Calculated properties

We ran PBEsol on a nearest-neighbor Ta$_{Ge}$–V$_{Ge}$ pair in tetragonal GeO$_2$ (in the lowest-energy configuration along its migration path) (remark: not checked against measurements) and found that its relaxation volume (charge state -3, electron reservoir at the VBM) is 14.7 Å^3 and its relaxation volume at charge -3, Fermi level at the bottom of the conduction band is -10.0 Å^3. We ran r2SCAN+rVV10 on a C atom (in C6H14O3V; bonded to H, O and 2 C; one of 2 alike) of the adsorbed product of the step O-H* + VO(OiPr)3 → O-VO(OiPr)2* + iPrOH on hydroxylated (0001) surface of α-Al$_2$O$_3$ with a bridging OH density of 15.3 nm⁻² (θ = 0.73 nm⁻²) (remark: the product may have lower forms) and found that its d_C-H is 1.10 angstrom, its d_C-O is 1.43 angstrom, its C–C bond length is 1.52 angstrom and its z − z(top heavy atom of the adsorbate-free surface) is 3.5 angstrom. When the reaction Mo(C6H6)(CO)3* → Mo(CO)3* + C6H6* on Mo(110) precovered with 9.1 NH per nm² (1.75 nm² cell) is calculated with harmonic transition-state theory on optB88-vdW//rev-vdW-DF2 (remark: the same calculation in rev-vdW-DF2 missed its lab check on clean surfaces' barriers; the layer rearranges into a lower form than its reference; counts from the reactant's rearranged layer; the top may be too high, as its layer is in a higher form than the reactant's; only an estimate, as no saddle converged; may be too fast, as any rise to the separated fragments isn't counted), the 200 °C forward rate constant, log10(k/s⁻¹) is -7.5, the 300 °C forward rate constant, log10(k/s⁻¹) is -3.7 and the 400 °C forward rate constant, log10(k/s⁻¹) is -0.9. We ran r2SCAN on CSi (F$\bar{4}$3m, no. 216) (shear plane (001), shear direction [110], remaining stresses zero) and found that its ε$_⊥$ (normal to the slip plane) at shear strain γ = 21% is 4.1 %, its ε$_⊥$ (normal to the slip plane) at shear strain γ = 24.5% is 5.3 %, its ε$_⊥$ (normal to the slip plane) at shear strain γ = 28% is 6.8 %, its ε$_⊥$ (normal to the slip plane) at shear strain γ = 28.5% is 7.1 % and its ε$_⊥$ (normal to the slip plane) at shear strain γ = 28.9% is 7.3 %.